Simulation summary

We ran r²SCAN+rVV10 on SrCaZrPbO6 [R3] (+1.6% uniaxial strain along [1-100]) and found that its strain-induced change in total energy is 2.032 meV atom⁻¹ and its σ_uniaxial (tensile > 0) is 2.937 GPa.
When orthorhombic BrCl2Cs2Cu2I [No. 38] (+1.5% uniaxial strain along [001]) is calculated with optPBE-vdW, the strain-induced change in total energy is 0.280 meV atom⁻¹ and the σ_uniaxial (tensile > 0) is 0.219 GPa.
We ran PET-OMat-S (machine-learned potential) on rhombohedral Cr3Hf2Mn [No. 166] (+2.4% uniaxial strain along [11-20]) and found that its strain-induced change in total energy is 4.267 meV atom⁻¹ and its σ_uniaxial (tensile > 0) is 4.021 GPa.
When monoclinic CdHgS4Zn2 [No. 8] (-1.5% uniaxial strain along [010]) is calculated with DFT (r2SCAN), the strain-induced change in total energy is 1.050 meV atom⁻¹ and the σ_uniaxial (tensile > 0) is -1.000 GPa.
We ran TPSS on white tin (Sn) (-2.4% uniaxial strain along [100]) (remark: doubtful) and found that its strain-induced change in total energy is -1.556 meV atom⁻¹.
When CdSbO2F [P21/m] (+1% biaxial strain in the (100) plane) is calculated with rVV10, the strain-induced change in total energy is 1.212 meV atom⁻¹ and the mean in-plane stress (negative in compression) is 1.205 GPa.
When ZrNbAs [I4/mmm] (-0.8% biaxial strain in the (001) plane) is calculated with TM (remark: doubtful), the strain-induced change in total energy is 2.569 meV atom⁻¹.
When tetragonal B2GeMgN4 [No. 121] (-2.4% uniaxial strain along [100]) is calculated with MACE-MPA-0 (machine-learned potential), the strain-induced change in total energy is 3.264 meV atom⁻¹ and the σ_uniaxial (tensile > 0) is -4.984 GPa.
We ran WC on rhombohedral HfO3Pb [No. 160] (-2.25% biaxial strain in the (0001) plane, other dimensions held) and found that its strain-induced change in total energy is 17.92 meV atom⁻¹ and its mean in-plane stress (negative in compression) is -9.123 GPa.
We ran BLYP on monoclinic Bi2Se3 [No. 11] (-3% biaxial strain in the (100) plane) and found that its strain-induced change in total energy is 9.339 meV atom⁻¹ and its mean in-plane stress (negative in compression) is -1.390 GPa.
When tetragonal As4In5Sb [No. 119] (+2.4% uniaxial strain along [001], other dimensions held) is calculated with SOGGA, the strain-induced change in total energy is 3.848 meV atom⁻¹ and the σ_uniaxial (tensile > 0) is 1.758 GPa.
We ran vdW-DF3-opt2 on trigonal Bi2CaMg2 [No. 164] (-1.5% biaxial strain in the (0001) plane) and found that its strain-induced change in total energy is 3.722 meV atom⁻¹ and its mean in-plane stress (negative in compression) is -1.356 GPa.